Calculated properties

When Al1 Be1 Co1 O4 [P4122] is calculated with r2SCAN+U, the G is 160 GPa and the elastic modulus (E) is 391 GPa.

We ran r2SCAN+rVV10 on Na4 O5 U1 [I4/m] and found that its G is 44 GPa and its elastic modulus (E) is 107 GPa.

We ran r2SCAN+U on Mo2 O7 Si2 [P21/c] and found that its G is 77 GPa and its elastic modulus (E) is 199 GPa.

When Rb2BaGeTe4 [P1] is calculated with r2SCAN+rVV10, the G is 9 GPa and the elastic modulus (E) is 23 GPa.